DFT results

Y$_{3}$PtAl$_{3}$Ge$_{2}$ (space group P$\bar{6}$2m)
functional: r2SCAN meta-GGA
bulk modulus: 98 GPa

Zr$_{2}$Rh$_{3}$Pd$_{3}$ (space group Pmmm), (112) surface
functional: the study of adsorption in HSE06+D4 (starting from r2SCAN's structures)
adsorption energy of CO by HSE06+D4: -2.72 eV

Ho2AlSi2 (space group Immm), (121) surface
functional: r2SCAN meta-GGA
remark: on (121), next to Ho and Si
barrier to splitting adsorbed H2 in r2SCAN: 0.44 eV
barrier to splitting gaseous H2 in r2SCAN: 0.21 eV
energy of H2's fragments side by side in r2SCAN: -0.31 eV
transition-state energy for splitting H2 in r2SCAN: 0.21 eV

Na$_{2}$LiCl$_{3}$ (space group P$\bar{3}$m1)
functional: r2SCAN meta-GGA
energy of formation: -2.08 eV per atom

Ti$_{2}$Ge (space group P$\bar{6}$2m), (11$\bar{2}$1) surface
functional: r2SCAN meta-GGA
remark: on the second side of (11−21), nearest to Ti
barrier to splitting adsorbed H2O in r2SCAN: 0.21 eV
energy of H2O's fragments side by side in r2SCAN: -3.72 eV
transition-state energy for splitting H2O in r2SCAN: -1.017 eV

orthorhombic aluminium molybdate
functional: the study of doping limits (r2SCAN, against HSE06's band edges)
p-type doping limit above the valence-band top: 1.40 eV

Cu$_{3}$VSe$_{3}$S (space group R3m)
functional: HSE06 hybrid DFT
computed least direct gap: 2.09 eV
computed band gap with spin-orbit coupling: 1.70 eV

CdAl4Sb4S (space group R3m), (11-20) surface
functional: HSE06, as a correction to r2SCAN+rVV10
ionisation energy by HSE06: 5.20 eV
electron affinity by HSE06: 3.85 eV

BaPdS$_{2}$ (space group Cmcm)
functional: r2SCAN meta-GGA
density: 4.94 g/cm³
energy above competing phases: 5 meV/atom
cohesive energy: 4.45 eV/atom

corundum-type Mg$_{4}$Nb$_{2}$O$_{9}$, neutral missing O atom, O-rich regime
functional: r2SCAN meta-GGA
defect formation energy: 6.11 eV

Pr$_{2}$O$_{2}$Te (praseodymium oxytelluride) (space group I4/mmm)
functional: r2SCAN meta-GGA
electronic permittivity by r2SCAN: 6.23

Mn$_{3}$GeC (space group Pm$\bar{3}$m), (310) surface
functional: r2SCAN meta-GGA
surface energy: 1.53 J/m²

VP$_{4}$ (vanadium tetraphosphide) (space group C2/c)
functional: r2SCAN meta-GGA
density: 3.51 g/cm³
cohesive energy: 4.09 eV/atom

PbFCl-type barium fluoride iodide, (001) surface
functional: r2SCAN+rVV10
surface energy: 0.19 J/m²

orthorhombic triiron boride, (011) surface
functional: RPBE
adsorption energy of O by RPBE: -0.569 eV

Sc$_{6}$As$_{5}$Te (space group C2/m)
functional: r2SCAN meta-GGA
elongation of the equilibrium shape: 1
flatness of the equilibrium shape: 1.004
share of the equilibrium shape on its main form of face: 67 %
mean surface energy of the equilibrium shape: 0.66 J/m²
formation energy of a 5 nm particle: -1.441 eV per atom
sphericity of the equilibrium shape: 0.81

Ba$_{2}$Pd (space group Pnma), (010) surface
functional: r2SCAN meta-GGA
work function: 2.29 eV

KNaPrNbO$_{5}$ (space group P4/nmm), Na antisite on the Pr site
functional: the study of a defect in HSE06 (on r2SCAN's structures)
remark: 4f levels left out
defect's acceptor level by HSE06, above the valence-band top: 1.40 eV
defect's deepest level by HSE06, from the nearer band edge: 1.40 eV

Ba$_{2}$SiS$_{4}$ (barium orthothiosilicate) (space group P2$_{1}$/m)
functional: r2SCAN meta-GGA
net moment: 0.00 μB per atom

HfTi$_{2}$N$_{2}$ (space group Immm), (103) surface
functional: r2SCAN meta-GGA
work function: 3.23 eV

HfW$_{2}$O$_{8}$ (hafnium tungstate) (space group P2$_{1}$3)
functional: r2SCAN+rVV10
electrons' distance to the next band at their edge: 0.01 eV
holes' least distance to the next band, among the states near their edge: 0.00 eV
hole mass in the lightest direction: 6.95 mₑ
hole mass in the heaviest direction: 6.95 mₑ
distance from the holes' edge to the other spin's: 0.00 eV
holes' distance to the next band at their edge: 0.00 eV

Sc2Zr3N4 (space group Immm)
functional: r2SCAN meta-GGA
mean surface energy of the equilibrium shape: 1.54 J/m²
share of the equilibrium shape on its main form of face: 67.5 %
flatness of the equilibrium shape: 1.01
elongation of the equilibrium shape: 1.07
sphericity of the equilibrium shape: 0.82
formation energy of a 5 nm particle: -1.658 eV per atom

CuScS2 (space group Pnma)
functional: r2SCAN meta-GGA
shear modulus: 44 GPa
Young's modulus: 111 GPa

barite (barium sulphate)
functional: HSE06 hybrid DFT
computed band gap: 8.12 eV